Calculated properties

Task: estimate the LAK on r²SCAN geometries result for an O atom (bonded to 1 In, 2 Ga and 1 Zn; 2.55 Å from the defect) at interstitial H (charge -1; as H on metal; nearest metals Zn at 1.6 Å, Zn at 1.7 Å, Ga at 2.7 Å, Zn at 3.1 Å and In at 3.1 Å) in low-density a-InGaZnO4 (ρ = 5.24 g/cm³) (remark: such values missed their lab check; a learned potential made the glass; usually not the lowest form at this charge).
Answer: ¹⁷O quadrupole coupling constant (C_Q) -3.01 MHz